Calculated properties

| Crystal | Symmetry | Case | Method | Remark | Result |
|---|---|---|---|---|---|
| TiFe4Au | F-43m | - | DFT-PBEsol | doubtful | DOS within ~0.4 eV of EF 0.993 states/eV per atom; degree of spin polarisation around EF -21.09 %; largest local spin magnetic moment μ_spin 1.784 μ_B |
| Zr2O | P-31m | neutral missing Zr atom, periodic cell with 27 atoms | DFT-r2SCAN | - | mean outward NN displacement Δr around the defect 0.116 Å; maximum displacement of a host atom from its unrelaxed position 0.133 Å |
| Ag2ClBr | I-42d | - | GFN1-xTB (tight binding) | - | bulk modulus B 39 GPa |
| trigonal GeSb4Te7 | - | Mn-on-Ge substitution, substitution level 1/4 | DFT-r2SCAN | - | net spin magnetisation per cell 5 μ_B; largest local spin magnetic moment μ_spin 4.321 μ_B |